Re(0001) bonded to rutile-type ZnF2(100); r2SCAN+rVV10 (remark: the interface didn't stay intact; this method failed a lab check: a work of adhesion's change between two substrates); work of separation 0.89 J/m²; work of adhesion (at most twice the metal's surface energy) 0.89 J/m²; contact angle 136 degrees
F-43m SiGe(110) on P4mm PbTiO3(100); r2SCAN+rVV10 with HSE06 band edges; valence offset (film less substrate) 2.23 eV; conduction offset (film less substrate) 0.38 eV
orthorhombic GeAsSe(001)/cubic CdTe(110) interface; r2SCAN+rVV10 with HSE06 band edges; valence offset (film less substrate) -0.50 eV; conduction offset (film less substrate) 0.49 eV
tetragonal AlInAs2(001) [zincblende (100)]/cubic NiO(100) interface; r2SCAN+rVV10 with HSE06 band edges; valence offset (film less substrate) 1.49 eV; conduction offset (film less substrate) -1.74 eV
amorphous SiO2/largely crystalline HfO2 with a mixed oxide layer of 50% W and 50% Zr; r2SCAN with HSE06's opening (remark: a learned potential made the glass); calculated slab gap 4.002 eV
BP(110)/TaIr interface; DFT-r2SCAN; interface energy 1.76 J/m²
GaAs1−xSbx (x = 0.1875)/ZnS0.25Se0.4375Te0.3125 heterojunction on a (110) GaAs substrate; HSE06+SOC (remark: this method failed a lab check: barrier for electrons); electron barrier from the first layer into the second 0.068 eV
cubic MgO(100) grown on cubic HfN(100); r2SCAN+rVV10 (remark: this method missed its lab check); static permittivity of the film along the normal 9.81
orthorhombic GeSe(100)/tetragonal Ca4Bi2O(001) interface; r2SCAN+rVV10 with HSE06 band edges; valence offset (film less substrate) -0.94 eV; conduction offset (film less substrate) -0.53 eV
Si(110)/NiSi2 interface, with interfacial Sb; r2SCAN with HSE06 band edges (remark: this method failed its lab check); electron barrier 0.27 eV; hole barrier 0.85 eV
c-BN(001)/Ti2N interface; DFT-r2SCAN; interface energy 2.36 J/m²
Ni3Fe deposited on Al2O3; r2SCAN with HSE06 band edges (remark: a learned potential made the glass; doubtful); hole barrier 3.812 eV